Simulation summary

PBEsol+DMFT gives VPd5 (Cmmm) a theoretical band gap of 0.00 eV.

LDA gives ordered Sn0.5Ge1.5C (P3m1, no. 156) (at p = 5 GPa) a lowest optical phonon at the zone centre (negative if imaginary) of 67.67 cm⁻¹.

LDA gives CuAl (Pmma, no. 51) a density of states within about 0.4 eV of the Fermi level of 0.213 states/eV per atom and a highest zone-centre vibration of the computed cell of 335.9 cm⁻¹.

HSE06 predicts that TiAgAl (P63/mmc, no. 194) has a lowest optical phonon at the zone centre (negative if imaginary) of 81.72 cm⁻¹.

r2SCAN+D3(BJ) gives RbLiHgTe (F-43m) a mean electron effective mass of 0.36 electron masses.

MACE-MPA-0+D3(BJ) (machine-learned potential) predicts that YInBr6 (C2, no. 5) has a shear modulus (Hill average) of 7.56 GPa, a Young's modulus (Hill average) of 18.51 GPa, a highest zone-centre vibration of the computed cell of 208.0 cm⁻¹, an energy of mixing from InBr3 and YBr3 in the C2/m structure of 0.219 meV/atom and a Poisson's ratio (Hill average) of 0.224.

rSCAN gives Ta2WB6 (R-3m, no. 166) a density of states within about 0.2 eV of the Fermi level of 0.361 states/eV per atom.

PBEsol gives WVSiGe (Pmm2) (on the lattice of WTiSiGe) a density of states within about 0.2 eV of the Fermi level of 0.787 states/eV per atom.